Computed values

Calculations on Hf2Zr3N5 (I4/mmm) (on the lattice of Hf2Ti3N5) with rSCAN yield a computed electronic band gap of 0.00 eV.
Calculations on Zn2MgCdSe4 (P-42m) (+2.4% biaxial strain parallel to (110)) with SCAN yield a computed electronic band gap of 1.43 eV.
With HSE03, we obtain for h-boron nitride (P63/mmc) a computed electronic band gap of 4.54 eV. In experiments on it, the band gap is 6.4 eV (hexagonal, approximate).
Calculations on Ge2SbAsSe5 (P3m1) with PBE yield a computed electronic band gap of 0.19 eV.